We ran vdW-DF-cx on SbOBr (space group P4/nmm) (+1.5% biaxial strain in the (001) plane) (remark: doubtful: it relaxed to a cell whose proportions differ from the given one's by over 8%) and found that its hole eff. mass (directional harmonic avg.) is 0.763 m0, its E$_{strained}$ − E$_{unstrained}$ is 4.085 meV atom⁻¹ and its average in-plane stress (σ$_{xx}$ + σ$_{yy}$)/2 (tensile > 0) is 2.161 GPa. We ran r²SCAN on BaMo$_{2}$O$_{11}$Se$_{2}$ (space group Cmc2$_{1}$) and found that its hole eff. mass (directional harmonic avg.) is 3.657 m0. We ran GLLB-SC on β-quartz germanium dioxide (space group P6$_{2}$22) (remark: doubtful) and found that its hole eff. mass (directional harmonic avg.) is 4.146 m0. We ran SCAN on Ge$_{7}$Si$_{5}$ (space group Pm) and found that its hole eff. mass (directional harmonic avg.) is 0.141 m0. We ran WC on Br$_{2}$Cl$_{4}$Rb$_{2}$Te (space group I4/mmm) (same cell size and shape as Cs$_{2}$TeCl$_{4}$Br$_{2}$) and found that its hole eff. mass (directional harmonic avg.) is 1.740 m0. When C$_{10}$H$_{14}$O$_{4}$Pt (space group P$\bar{1}$) (under 2 GPa) is calculated with r2SCAN+D3(BJ) (remark: doubtful), the hole eff. mass (directional harmonic avg.) is 1.672 m0. When C$_{4}$H$_{12}$F$_{4}$O$_{2}$Se$_{2}$Sn$_{2}$ (space group P$\bar{1}$) (ε = +2.4% along [100], all other strain components zero) is calculated with PBEsol+D3(BJ) (remark: doubtful: the cell may not be fully relaxed), the hole eff. mass (directional harmonic avg.) is 2.610 m0. When tetragonal perovskite strontium hafnate (ε_[110] = +1.5%, uniaxial) is calculated with HSE (remark: doubtful: two programs disagree under PBEsol), the hole eff. mass (directional harmonic avg.) is 2.049 m0.